First-principles data

Task: estimate the r2SCAN result for Ba₃La₂(CO₃)₅F₂ (C2/m, monoclinic).
Answer: Ba 5p orbital occupancy per atom 6.0, occupied Ba 5p band centre relative to the VBM -10.82 eV, La 5d orbital occupancy per atom 1.1, occupied La 5d band centre relative to the VBM -4.05 eV, La 4f orbital occupancy per atom 0.2 and occupied La 4f band centre relative to the VBM -2.70 eV